Calculated properties

AlBN2 in Cm, monoclinic ((001) biaxial strain, ε = +1.5%) was studied in LDA, where its energy relative to the unstrained cell equals 6.393 meV/atom and its mean in-plane stress, positive in tension equals 7.702 GPa. Within PBEsol, B2NP in Pmn21 (+3.6% shear strain between [100] and [010]) is found to have an energy relative to the unstrained cell of 7.172 meV/atom and a shear stress of 7.458 GPa. rutile tin dioxide ((100) biaxial strain, ε = +2%) was studied in rigid-ion Morse (force field), where its energy relative to the unstrained cell equals 9.349 meV/atom and its mean in-plane stress, positive in tension equals 6.158 GPa. Within MACE-MPA-0+D3(BJ) (machine-learned potential), the titanium zirconium tin sulfide TiZrSnS6 in Cm, monoclinic ((001) biaxial strain, ε = +1.6%) is found to have an energy relative to the unstrained cell of 3.417 meV/atom and a mean in-plane stress, positive in tension of 1.565 GPa. Within EAM (force field), the W-Mo compound WMo8 in I4/mmm, tetragonal ((100) biaxial strain, ε = +3.6%) is found to have an energy relative to the unstrained cell of 61.25 meV/atom and a mean in-plane stress, positive in tension of 16.40 GPa. Mg4ZnS3Se2 in R3m, rhombohedral ((0001) biaxial strain, ε = -0.5%) was studied in LDA+U, where its energy relative to the unstrained cell equals 0.401 meV/atom and its mean in-plane stress, positive in tension equals -0.543 GPa. the francium cesium lead fluoride FrCsPb2F6 in Fm-3m, cubic ((111) biaxial strain, ε = -2.4%) was studied in PBEsol, where its energy relative to the unstrained cell equals 3.876 meV/atom and its mean in-plane stress, positive in tension equals -1.123 GPa. Within CHGNet 0.3.0 (machine-learned potential), antiperovskite Ca3SnO (uniaxial strain ε = -1.5% along [111]) is found to have an energy relative to the unstrained cell of 0.813 meV/atom and a uniaxial stress, positive in tension of -0.806 GPa. Within r²SCAN, SnGeSi4 in I-4m2, tetragonal ((001) biaxial strain, ε = -2.25%) is found to have an energy relative to the unstrained cell of 11.39 meV/atom and a mean in-plane stress, positive in tension of -3.640 GPa. Within TPSS, the cesium actinium selenide CsAcSe2 in P6_3/mmc, hexagonal (+1.6% (11-20) biaxial strain, out-of-plane dimension fixed) is found to have an energy relative to the unstrained cell of 3.840 meV/atom and a mean in-plane stress, positive in tension of 0.980 GPa. the barium bismuth tantalum oxide Ba2BiTaO6 in C2/m, monoclinic (+2% uniaxial deformation along [001], cell otherwise fixed) was studied in BEEF-vdW, where its energy relative to the unstrained cell equals 3.847 meV/atom and its uniaxial stress, positive in tension equals 4.021 GPa. Within SOGGA, the scandium gallium nitride Sc3GaN4 in Cmmm, orthorhombic ((010) biaxial strain, ε = -0.5%) is found to have an energy relative to the unstrained cell of 0.744 meV/atom and a mean in-plane stress, positive in tension of -2.097 GPa. Within r²SCAN, the sodium magnesium aluminum sulfide NaMg2AlS4 in I-42m, tetragonal ((100) biaxial strain, ε = -2.4%) is found to have an energy relative to the unstrained cell of 5.614 meV/atom and a mean in-plane stress, positive in tension of -1.697 GPa. Within PBEsol, CaC2-type barium peroxide (uniaxial strain ε = +1.5% along [110]) is found to have an energy relative to the unstrained cell of 1.264 meV/atom and a uniaxial stress, positive in tension of 1.859 GPa. Within MACE-MPA-0 (machine-learned potential), Sn2Ge3C in P3m1 (+2.4% biaxial strain in the (10-10) plane, other dimensions held) is found to have an energy relative to the unstrained cell of 10.98 meV/atom and a mean in-plane stress, positive in tension of 3.039 GPa. CZTS in I-4, tetragonal (uniaxial strain ε = +1% along [001]) was studied in r²SCAN+SOC, where its energy relative to the unstrained cell equals 0.336 meV/atom and its uniaxial stress, positive in tension equals 0.550 GPa. CdZn3Te4 in R3m (+1.5% uniaxial strain along [11-20]) was studied in SevenNet-l3i5 (machine-learned potential), where its energy relative to the unstrained cell equals 0.995 meV/atom and its uniaxial stress, positive in tension equals 0.683 GPa. Within rev-vdW-DF2, In2SeS in Cm (-2% uniaxial strain along [010]) is found to have an energy relative to the unstrained cell of 1.733 meV/atom and a uniaxial stress, positive in tension of -1.083 GPa. WMoS3Se in P3m1, trigonal (uniaxial strain ε = +2.4% along [0001]) was studied in r²SCAN+D3(BJ), where its energy relative to the unstrained cell equals 1.335 meV/atom and its uniaxial stress, positive in tension equals 1.061 GPa. indium phosphide ((110) biaxial strain, ε = -0.75%) was studied in LDA, where its energy relative to the unstrained cell equals 1.179 meV/atom and its mean in-plane stress, positive in tension equals -1.014 GPa. Zn5S3SeTe in R3m, rhombohedral ((10-10) biaxial strain, ε = -1.5%) was studied in PBEsol, where its energy relative to the unstrained cell equals 3.756 meV/atom and its mean in-plane stress, positive in tension equals -1.892 GPa. Within Tersoff (force field), zinc oxide in R3m, rhombohedral (+4.5% uniaxial deformation along [0001], cell otherwise fixed) is found to have an energy relative to the unstrained cell of 15.97 meV/atom and a uniaxial stress, positive in tension of 9.491 GPa. Within PET-OMat-S (machine-learned potential), L12-ordered CoPt3 ((001) biaxial strain, ε = +3%) is found to have an energy relative to the unstrained cell of 18.61 meV/atom and a mean in-plane stress, positive in tension of 6.449 GPa. Within rev-vdW-DF2, GaBNAs in P-6m2, hexagonal (+1% (0001) biaxial strain, out-of-plane dimension fixed) is found to have an energy relative to the unstrained cell of 4.472 meV/atom and a mean in-plane stress, positive in tension of 4.704 GPa. Cs2Ga2BrCl5 in P1, triclinic ((001) biaxial strain, ε = +2%) was studied in PBEsol, where its energy relative to the unstrained cell equals 1.579 meV/atom and its mean in-plane stress, positive in tension equals 0.340 GPa. Sn3Pb3S2Se4 in C2, monoclinic ((010) biaxial strain, ε = +1%) was studied in r²SCAN, where its energy relative to the unstrained cell equals 1.607 meV/atom and its mean in-plane stress, positive in tension equals 0.905 GPa. indium oxide in C2/m, monoclinic (uniaxial strain ε = -3% along [100]) was studied in PET-OMAD-S (machine-learned potential), where its energy relative to the unstrained cell equals 3.548 meV/atom and its uniaxial stress, positive in tension equals -3.049 GPa. MgLu2GeO6 in R3, rhombohedral (+2.4% (0001) biaxial strain, out-of-plane dimension fixed) was studied in r²SCAN, where its energy relative to the unstrained cell equals 17.37 meV/atom and its mean in-plane stress, positive in tension equals 9.945 GPa. Within PET-OMAD-S+D3(BJ) (machine-learned potential), BiSbSTe2 in Cm (-2% uniaxial strain along [010]) is found to have an energy relative to the unstrained cell of 1.492 meV/atom and a uniaxial stress, positive in tension of -0.868 GPa. Within LDA, MgAg2Al2 in C2/m (+1.2% biaxial strain in the (001) plane) (remark: doubtful) is found to have an energy relative to the unstrained cell of 1.361 meV/atom. 2H-tungsten diselenide in P6_3/mmc, hexagonal (+2.25% (0001) biaxial strain, out-of-plane dimension fixed) was studied in rev-vdW-DF2, where its energy relative to the unstrained cell equals 13.23 meV/atom and its mean in-plane stress, positive in tension equals 4.696 GPa. Within r²SCAN, CdZn4SeTe4 in R3m (+1.2% biaxial strain in the (10-10) plane) is found to have an energy relative to the unstrained cell of 2.277 meV/atom and a mean in-plane stress, positive in tension of 1.050 GPa.